Computed values

1. amorphous In-Ga-Zn oxide (In:Ga:Zn = 4:2:3), Zn atom (neighbours O at 1.96, 1.97, 1.97 and 1.98 Å; nearest metal Ga at 3.04 Å; 4.7 Å from the defect) at an O vacancy holding one H (charge 0; as H on metal; the missing O was bonded to 2 In and 2 Zn; nearest metals In at 1.9 Å, Zn at 2.2 Å, In at 2.3 Å, Zn at 2.3 Å and In at 3.3 Å): HSE06 on r2SCAN geometries (remark: not checked against measurements; a learned potential made the glass; the isotropic part lacks core polarization; this form is never the stable one in HSE06) isotropic value of the ⁶⁷Zn hyperfine A tensor 10.1 MHz, ⁶⁷Zn hyperfine tensor eigenvalue closest to zero 9.3 MHz, ⁶⁷Zn HFC tensor principal value of intermediate magnitude 9.8 MHz, principal ⁶⁷Zn HFCC (largest in magnitude) 11.3 MHz
2. hydroxylated monoclinic HfO2(-111), with 2.3 terminal OH and 2.3 bridging OH per nm², gain peak (mostly the O-H stretch of hydrogen-bonded OH bonded to two Hf) in the infrared difference spectrum (after less before, reacting groups only, field normal to the surface, 20 cm-1 line width) of the step O-H* + SiH3(NSi2H6) → O-SiH3* + disilazane, 1.3 nm² cell: r2SCAN+rVV10 (remark: not checked against measurements; the product may have lower forms) IR intensity gain per cell, expressed as a single line of equal peak height 28 km/mol